Simulation summary

r2SCAN+rVV10//rev-vdW-DF2 gives CH3NCH2(ads) → CH2NCH2(ads) + H(ads) on Si-terminated PtSi(011) (axes b < a < c) (remark: the same calculation in rev-vdW-DF2 missed its lab check; the barrier may be too low, as DFT didn't follow the whole path) a barrier height from the adsorbed reactant to the transition state of 1.26 eV and a transition-state energy referenced to the vapour-phase reactant of -1.03 eV.